DFT results

crystal  symmetry  system  method  remark  result
In-Ga-Zn oxide (amorphous, 2:1:1 metal atomic ratio)  -  Ga atom (neighbours O at 1.91, 1.93, 1.95 and 2.05 Å; H at 1.59 Å; nearest metal Ga at 3.00 Å; 1.59 Å from the defect) at an O vacancy holding one H (charge -1; as H on metal; the missing O was bonded to 1 In, 1 Ga and 1 Zn; nearest metals Zn at 1.5 Å, Ga at 1.8 Å, In at 2.0 Å, Ga at 2.7 Å and Zn at 3.5 Å)  r2SCAN  such values missed their lab check; a learned potential made the glass; the structure isn't a minimum in HSE06; it may ionize in a larger cell; metals trap two of the electrons, and in HSE06 such forms are almost never as stable as charge +1; the sign means little, as η is near 1  ⁷¹Ga NMR quadrupolar coupling parameter C_Q -15.8 MHz; quadrupolar asymmetry 0.92
monoclinic HfO2  -  (Lu_Hf + Lu_Hf) complex, net spin 1 μB at charge -1 and 0 μB at charge -2, in a metastable form at charge -1  HISS  one charge is never the lowest (negative U); the pair isn't bound at some charges; from an extrapolated curve; such values missed their lab check  reorganization energy in charge state -1, from the optimized geometry of charge state -2 1.31 eV; S_HR in charge state -1, from the geometry of charge state -2 44
Zr diffusion along the Σ3 (111)[1-10] symmetric tilt grain boundary in fcc Cu  -  -  RPBE  the same calculation in r2SCAN missed its lab check  E_segr vs the solute in its ground-state site in bulk Cu (<0 = bound) 0.03 eV
Al  Fm-3m  I_i, most stable site, I takes a site of Al and pushes that atom out, I next to 13 Al, host Al displaced off the lattice sites  r2SCAN  rough, from a coarse k-mesh  V_rel 45.6 Å³